Simulation summary

## P$_2$N$_6$H$_{10}$S in P2$_1$/c, self-trapped hole (STH)
r2SCAN+rVV10 results
trapping energy E$_{trap}$: 0.57 eV
height of the level above the top of the valence band: 1.59 eV
lattice distortion energy: 0.93 eV

## NaBaP$_3$O$_9$ in P2$_1$2$_1$2$_1$, fluorine at the oxygen position, Wyckoff position 4a (0.01, 0.06, 0.93)
hybrid DFT (HSE06) results
(1+/1−) level relative to the valence band maximum: 4.66 eV
(1+/1−) level's depth below the conduction band minimum: 2.80 eV

## Sr2BiInSe5 in Cmc21, (100) surface, ending in Sr2BiInSe5 over Sr2BiInSe5, from the bulk band edges
hybrid DFT (HSE06) results
E$_{vac}$ − E$_{CBM}$: 3.4 eV

## (100) cubic Laves phase ScIr$_2$ surface, top layer half a plane of Ir, then Sc
DFT (r2SCAN) results
work function Φ: 4.4 eV

## wolframite-type InVO4 in P2/c, (001) surface, ending in O over O and InV
DFT (r2SCAN) results
change in distance of the outermost O atoms from the slab midplane on relaxation: -0.17 angstrom

## ZnMn$_2$S$_4$ in Fd$\bar{3}$m
DFT (r2SCAN) results
average volume per atom: 18 Å³/atom

## Ba$_3$Bi$_2$(PO$_4$)$_4$ in C2/c, fluorine at the oxygen position, site (0.07, 0.09, 0.05), multiplicity 8, Wyckoff letter f
r2SCAN with HSE06 band edges results
(1+/0) level relative to the valence band maximum: 3.90 eV
(1+/0) level's depth below the conduction band minimum: 1.64 eV

## (10$\bar{1}$1) 3R-CaSi$_2$ surface, top layer Si, then Ca
DFT (r2SCAN) results
change in distance of the outermost Si atoms from the slab midplane on relaxation: -0.14 angstrom